First-principles data

compound, space group, case, functional, remark, result, measured
α-mercurous molybdate, -, -, HSE06, -, theoretical band gap 2.47 eV, -
Al₁₀Fe₂₁Ta₉, P4/mmm, -, r²SCAN, -, density 10.11 g/cm³; energy above competing phases 25 meV/atom; cohesive energy 5.39 eV/atom; states at Fermi level 0.16 per eV per atom, -
AlSb, F-43m, -, "an independent-particle absorption spectrum (r2SCAN, shifted to HSE06's gap)", -, long-wave birefringence by independent particles 0.000; spread of the onset of absorption between polarisations 0.00 eV; long-wave refractive index by independent particles 3.12; electronic permittivity by independent particles 9.76; theoretical height of the onset of absorption above the band gap 0.98 eV, "refractive index = 3.2 (optical region), electronic permittivity = 10.24 (zincblende, from refractive index)"
L12 Pt₃Co, -, "j: 1.2, double counting: fixed, bands: r2scan, kelvin: 600", r2SCAN+DMFT at 600 K with J = 1.2 eV and a fixed double counting, with mostly assumed scattering, paramagnet's power factor at 600 K by DMFT 0.4 μW/(cm K²); paramagnet's electronic thermal conductivity at 600 K by DMFT 44.0 W/(m K), -
LuHf7NiRh4Ir3Bi8, R3m, -, "Meep, on r2SCAN with the gap of HSE06", -, wire-grid extinction ratio at 365 nm 55.8 dB; wire-grid transmittance at 365 nm 58 %, -
Ga₄OSe₄, P2/m, -, r²SCAN, -, volume 25.2 Å³/atom, -
ZnHg₃As₂Br₂, Pc, "wavelength: 355, thickness: 2000, diameter: 80, bias: 5, gap: HSE06, bands: semilocal", "a photodiode's simulation (drift-diffusion, with HSE06's gap and AMSET on r2SCAN's bands)", -, photodiode bandwidth 2.46 GHz; quantum efficiency at 355 nm 100 %; bandwidth-efficiency product 2.46 GHz; saturation current density 163.3 A/cm², -
AuMg₂, P4/nmm, (102) face, r²SCAN, -, work function 3.54 eV, -